Within BEEF-vdW + harmonic transition-state theory on rescaled rev-vdW-DF2 geometries and vibrations, inward diffusion of P at the Si-terminated tetragonal MoSi2(112) surface (1.2 P atoms/nm², from its most stable site on the surface to that up to 2.15 Å deep) (remark: not checked against measurements; the saddle leads to a state with a displaced host atom) is found to have a log10 k (k in s⁻¹) at 200 °C of -35.3, a log10 k (k in s⁻¹) at 300 °C of -26.9 and a log10 k (k in s⁻¹) at 400 °C of -21.0.